compound; symmetry; case; functional; remark; substitution energy E_sub [eV]
MgY2Ag5; I4/mmm; La substituting for Y, 1 in 8; DFT (LDA); doubtful: it includes the strain energy of another functional's geometry; 0.5
orthorhombic ordered Sr0.75Ca0.25O; Cmmm; substitutional P on the O site (PO) (next to 2 Ca and 4 Sr), 1 in 16; DFT-HSE06; -; 6.2
hexagonal Ga1 N2 Ni1 Ti4; P-6m2; substitutional In on the Ga site (InGa), 1 in 4; DFT-PBEsol; -; 0.7
orthorhombic ordered SrAu2Ga1.5Al0.5; C222; substitutional Pd on the Au site (PdAu) (site 3 of 3), 1 in 12; DFT-r2SCAN; -; -0.2